1. fluorinated wurtzite ZnO(10-10), with 11.9 F per nm², surface Zn atom (bonded to 2 F and 2 O, and to Br of the adsorbate; 2.6 Å below the adsorbate-free surface's top heavy atom) beside reacted HBr (split into Br (on Zn) and H (on O)), coverage 0.75 per nm²: PBEsol ΔSCF on r2SCAN+rVV10 geometries (remark: its lab check passed, but had no case like this; the surface is metastable, as it has a lower form; other products may be lower) core-level Zn 2p3/2 binding-energy shift (relative to the substrate's own line) 0.54 eV